{"formula": "trigonal Ra2OBrF", "sg": "P3m1", "xc": "r²SCAN+rVV10", "electron density-of-states effective mass [m_0]": 0.35, "effective density of states in the conduction band at 300 K [cm⁻³]": 5.3e+18, "energy separation to the next conduction band [eV]": 1.65, "effective mass (holes) [m_0]": 7.8, "DOS effective mass m*_DOS (holes) [m_0]": 18, "NV (300 K) [cm⁻³]": 1.9e+21}
{"formula": "monoclinic Ba2NpMoO6", "sg": "C2/m", "xc": "r²SCAN+U", "electron density-of-states effective mass [m_0]": 4.3, "effective density of states in the conduction band at 300 K [cm⁻³]": 2.3e+20, "energy offset of the next same-spin conduction band [eV]": 0.05, "effective mass (holes) [m_0]": 4.2, "DOS effective mass m*_DOS (holes) [m_0]": 5.4, "NV (300 K) [cm⁻³]": 3.1e+20}